Computed values

Compound; Theory; Remark; Cahill-Watson-Pohl minimum thermal conductivity at T = 300 K [W m-1 K-1]; Cahill-Pohl minimum thermal conductivity at high temperature [W m-1 K-1]; Longitudinal acoustic (LA) sound velocity vLA [km/s]; Transverse sound velocity vt [km/s]
amorphous Si0.8Na0.15Zn0.05O1.725; r2SCAN+rVV10; a learned potential made the glass; 0.98; 1.1; 5.31; 3.17
amorphous Bi0.56Ta0.44O1.94; r2SCAN+rVV10; a learned potential made the glass; 0.59; 0.62; 3.32; 1.80
non-crystalline (SiO2)0.701(Al2O3)0.149(La2O3)0.117(B2O3)0.032; r2SCAN+rVV10; a learned potential made the glass; 0.94; 1.0; 5.17; 2.90
amorphous Ge0.3Nb0.26Ta0.24Hf0.2O2.25; r2SCAN+rVV10; a learned potential made the glass; 0.76; 0.81; 3.99; 2.26
amorphous Si (2.285 g/cc); r2SCAN+rVV10; a learned potential made the glass; 1.0; 1.3; 7.89; 4.58
amorphous Se0.6As0.2Sb0.2; r2SCAN+rVV10; "a learned potential made the glass; its conductivities tend to be high"; 0.26; 0.27; 2.22; 1.17
amorphous C0.57H0.43 (1.752 g/cc); r2SCAN+rVV10; a learned potential made the glass; 1.8; 2.9; 8.90; 4.83
amorphous Hf0.62Al0.22Si0.08Zr0.08O1.89; r2SCAN+rVV10; a learned potential made the glass; 0.97; 1.1; 5.10; 2.64
amorphous Ga23Te77; r2SCAN+rVV10; "a learned potential made the glass; its conductivities tend to be high"; 0.25; 0.25; 2.28; 1.27
amorphous Ti0.71Al0.2Nb0.09O1.945; r2SCAN+rVV10; a learned potential made the glass; 1.3; 1.5; 6.75; 3.60
amorphous Ga0.53Zn0.33W0.14O1.545; r2SCAN+rVV10; a learned potential made the glass; 0.86; 0.95; 4.48; 2.38
amorphous Hf0.57Ba0.43O1.57; r2SCAN+rVV10; a learned potential made the glass; 0.63; 0.66; 3.78; 1.98
amorphous Si0.87Mg0.13OxNy (N/(N+O) = 0.66); r2SCAN+rVV10; a learned potential made the glass; 1.5; 2.1; 8.81; 5.05
amorphous Si0.57C0.31N0.12 (2.736 g/cc); r2SCAN+rVV10; a learned potential made the glass; 1.5; 2.2; 9.63; 5.93
amorphous Si50K30P15Na5 oxide; r2SCAN+rVV10; a learned potential made the glass; 0.73; 0.78; 4.22; 2.38
amorphous Ti48Zr29Si23 oxide; r2SCAN+rVV10; a learned potential made the glass; 1.1; 1.2; 5.68; 3.14
amorphous Hf0.58Ge0.3Si0.12O2; r2SCAN+rVV10; a learned potential made the glass; 0.86; 0.94; 4.59; 2.44
amorphous Zr0.21Si0.1Te0.69O2; r2SCAN+rVV10; a learned potential made the glass; 0.66; 0.69; 3.62; 2.07
amorphous Ge31Sb23Se25Te21; r2SCAN+rVV10; "a learned potential made the glass; its conductivities tend to be high"; 0.31; 0.32; 2.61; 1.44
amorphous Ge23Sb23Te54; r2SCAN+rVV10; "a learned potential made the glass; its conductivities tend to be high"; 0.26; 0.27; 2.36; 1.28
amorphous C19H30O7Si44 (2.209 g/cc); r2SCAN+rVV10; a learned potential made the glass; 1.3; 1.7; 7.22; 4.31
amorphous Ge35Sb14Se51; r2SCAN+rVV10; "a learned potential made the glass; its conductivities tend to be high"; 0.32; 0.33; 2.60; 1.42
amorphous Ge26S74; r2SCAN+rVV10; "a learned potential made the glass; its conductivities tend to be high"; 0.30; 0.30; 2.44; 1.32
amorphous Al0.6Ba0.4O1.3; r2SCAN+rVV10; a learned potential made the glass; 0.77; 0.84; 4.72; 2.41